According to PBEsol+D3(BJ), a sheet of GaInSe2 (space group R3m, #160) (1 layer) (remark: doubtful) has an ionization potential (IP) of 5.80 eV.
According to HSEsol, the point defect Br_S (site 1 of 3) in GeRb2S3 (space group C2/m, #12) (16.7% Br) has a calculated largest gap near EF of 1.216 eV, a calculated energy of the lowest unoccupied state relative to the highest occupied state of 0.919 eV, a total spin magnetic moment of the cell of 1 μ_B and a maximum spin magnetic moment on a single atom of 0.250 μ_B.
According to r2SCAN+rVV10+SOC, the fluorite-type Cl2Sr (111) surface (8.0 Å film) has an ionization potential (IP) of 7.58 eV.
At the revPBE+D3 level, Cd2Hg2S5Zn (space group Imm2, #44) shows a volume of 24.2 Å^3/atom.